Computed values

bond scission of adsorbed Ru(C2H5) that gives Ru(CH3CH)* and H* on ruthenium (10-11) / rev-vdW-DF2 (remark: this method puts whole depositions too far uphill) / reaction energy relative to isolated adsorbed species, without coadsorbate interactions: -0.17 eV
otherwise bare Si(001)-2×1 with a single-atomic-layer Ge termination, reaction PH2* → PH* + H* (decomposition of an adsorbed fragment; the group's H moves to a surface Ge atom that is two bonds from its site, and its P atom bonds to a surface Ge atom that is two bonds from its site) at the two atoms of one dimer (Ge-PH2 and Ge-H), A = 2.36 nm² per surface cell / RPBE//r2SCAN+rVV10 (remark: not checked against measurements) / reaction energy for forming the product at the most favorable site found: 0.14 eV
the reaction CNH2* → NH2* + C* on Mo(321) / r2SCAN+rVV10//rev-vdW-DF2 (remark: not checked against measurements) / reaction energy relative to isolated adsorbed species, without coadsorbate interactions: -1.22 eV
H-terminated Si(100)-(2×1), one H per surface dimer atom, reaction Si-H* + MoOF4 → Si-(MoOF4·H)*, A = 1.18 nm² per cell / optB88-vdW//r2SCAN+rVV10 (remark: not checked against measurements) / reaction energy before product desorption, relative to the separated reactants: -0.07 eV